{"formula": "isolated system of one neutral manganese atom and one neutral tungsten atom", "case": "lowest electronic state found, spin-unrestricted", "xc": "scalar-relativistic r²SCAN", "expectation value of S² (1.3 Å apart)": 0.76, "expectation value of S² (1.4 Å apart)": 0.78, "expectation value of S² (1.5 Å apart)": 0.79, "expectation value of S² (1.6 Å apart)": 0.91, "expectation value of S² (1.8 Å apart)": 2.42, "expectation value of S² (2 Å apart)": 3.55}
{"formula": "amorphous phase of In-Ga-Zn-O with 1:1:2 cation stoichiometry", "case": "O atom (bonded to 1 Ga and 2 Zn; 3.20 Å from the defect) at an O vacancy (charge 0; the missing O was bonded to 1 In, 1 Ga and 2 Zn; nearest metals Ga at 1.7 Å, Zn at 1.7 Å, In at 1.8 Å, Zn at 2.3 Å and In at 3.4 Å)", "xc": "LAK on r²SCAN geometries", "remark": "such values missed their lab check; a learned potential made the glass", "quadrupole coupling C_Q of ¹⁷O [MHz]": 4.01}
{"formula": "Hf0.5Zr0.5O2 with the monoclinic P21/c structure, Sb acceptors on 18.8% of the cation sublattice, O-site vacancies (4.69%) providing charge compensation", "case": "stress-free, one quasi-random Hf13Zr13Sb6O61 cell", "xc": "r²SCAN+rVV10", "effective coordination number of O": 3.2, "mean bond length of O [Å]": 2.126}
{"formula": "cubic diindium trioxide", "case": "As-for-O substitution (AsO), charge +1, As relaxed off the site", "xc": "PBEsol", "distance from As to O (the nearest O among the neighbors of As and of its starting site) [Å]": 1.89, "stretching force constant between As and O (the nearest O among the neighbors of As and of its starting site) [eV/Å²]": 12.4, "distance from As to In (the nearest In among the neighbors of As and of its starting site) [Å]": 2.41, "stretching force constant between As and In (the nearest In among the neighbors of As and of its starting site) [eV/Å²]": 12.7, "distance from As to In (the 2nd nearest In among the neighbors of As and of its starting site) [Å]": 2.58, "stretching force constant between As and In (the 2nd nearest In among the neighbors of As and of its starting site) [eV/Å²]": 7.2}
{"formula": "freestanding (101)-oriented Hf0.5Zr0.5O2 thin film 8 cation layers thick, cut from the ferroelectric orthorhombic Pca2_1 phase", "case": "polar axis c, Hf and Zr in alternate planes, with 1 × (NH2⁻ added on the positive face and H⁺ added on the negative face) per 37 Å² cell", "xc": "LDA on r²SCAN+rVV10 geometries", "remark": "not checked against measurements", "surface energy (mean of both faces, relative to the crystal and free NH3 at 0 K) [J/m²]": 1.5, "energy relative to the bulk monoclinic (P21/c) phase and free NH3 at 0 K [meV per cation]": 469.7, "energy of the crystal that it was cut from relative to the bulk monoclinic (P21/c) phase [meV per cation]": 43.3, "energy change from the bare film (per pair of charges put on the faces, taking up NH3, negative if favorable) [eV]": -2.622}
{"formula": "reduced-density amorphous InGaZnO4 (ρ = 5.24 g cm⁻³)", "case": "In atom (bonded to 5 O; 3.99 Å from the defect) at interstitial H (charge -1; as a hydroxyl; nearest metals Zn at 2.7 Å, In at 2.8 Å, Ga at 2.8 Å, In at 3.0 Å and Zn at 3.1 Å)", "xc": "r2SCAN", "remark": "such values missed their lab check, which had only other elements; a learned potential made the glass; metals trap two of the electrons, and in HSE06 such forms are almost never as stable as charge +1; includes a lasting rearrangement of the glass; the sign means little, as η is near 1", "quadrupole coupling C_Q of ¹¹⁵In [MHz]": -185, "field-gradient asymmetry η": 0.99}
{"formula": "amorphous Al2O3 with 7.2 OH/nm²", "case": "reaction O-H* + MoO2Cl2 → O-MoO2Cl* + HCl at a full inhibitor layer of butylphosphonic acid (bound by BuPO3H2 + OH* → PC4H10O3* + H2O; 5.4 per nm²), 1.11 nm² cell", "xc": "optB88-vdW//r²SCAN+rVV10", "remark": "not checked against measurements; from a constrained structure, not a true saddle; one patch of a glass that a learned potential made; the reference layer relaxed to a lower form; the slab has a lower form", "transition-state energy (relative to the separated reactants) [eV]": 5.34, "activation barrier (from the adsorbed state) [eV]": 5.90}
{"formula": "(111) surface of TiN with a full oxygen overlayer where the next nitrogen layer would lie and hydrogen on every third oxygen atom", "case": "surface O atom (bonded to 3 Ti; accepting an H bond from N; 0.1 Å below the adsorbate-free surface's top heavy atom) beside reacted NEt3 (turned into C6H16N (with H from the slab, with no bond to the surface)), coverage 1.08 per nm²", "xc": "r²SCAN+rVV10", "remark": "an idealized termination; other products may be lower", "bond length O-Ti [Å]": 2.03, "hydrogen-bond length from H to its acceptor (accepted from N) [Å]": 1.47}
{"formula": "molybdenum (Mo)", "sg": "Im-3m", "case": "[001] step on the (110) surface, unreconstructed, one layer high, from the vicinal (210) surface with terraces 6.6 Å wide", "xc": "r²SCAN+rVV10 on rescaled PBEsol geometries", "remark": "such dipoles came out smaller than the few measured ones", "step dipole moment per period (positive if it lowers the work function) [D]": 0.292}
{"formula": "a shorted capacitor of polar (Pca21) Hf0.5Zr0.5O2 (111) between Ru(0001) electrodes", "case": "6 cation planes thick, ordered alloy, hcp Ru strained to fit the film, abrupt single-domain model, polarization counted from cubic fluorite, with 1/2 N added for each outermost cation at its top interface, polarized away from the top interface", "xc": "TASK on r²SCAN+rVV10 geometries", "remark": "not checked against measurements", "out-of-plane electric field in the film (negative if it opposes the polarization) [MV/cm]": -0.8}
{"formula": "reaction H2O* + Cl* → HCl* + OH* on Si-terminated C54-TiSi2(111)", "xc": "rev-vdW-DF2", "O-H distance in the transition state (breaking bond) [Å]": 1.48, "H-Cl distance in the transition state (forming bond) [Å]": 1.42, "magnitude of the transition state's imaginary frequency (rigid slab) [cm-1]": 97, "net Bader charge on the adsorbate in the transition state [e]": -0.81, "zero-point correction to the forward barrier [eV]": -0.11}
{"formula": "amorphous HfO2 with 6.7 OH groups/nm²", "case": "surface Hf atom (bonded to 6 O, and to Br of the adsorbate; 3.1 Å below the adsorbate-free surface's top heavy atom) beside intact adsorbed HfBr4, coverage 0.84 per nm²", "xc": "HSE06 ΔSCF on r²SCAN+rVV10 geometries", "remark": "its lab check passed, but had no case like this; one small patch, and a learned potential made the glass; its calibration, in a metal, may not carry over; less sure for a transition metal in a compound", "core-level Hf 4f7/2 binding energy (from the vacuum level of the adsorbate-free surface, calibrated to one measured line) [eV]": 21.02}